crystal & space group & system & functional & minimum Hf–Hf nearest-neighbor distance [Å] & shortest Hf–Si distance [Å] & minimum Si–Si nearest-neighbor distance [Å] \\
\hline
hafnium disilicide & Cmcm & random vacancies on the Si sublattice, 9% of Si sites, equivalent to 5.9 per 100 total lattice sites & GGA-PBEsol & 3.37 & 2.60 & 2.34 \\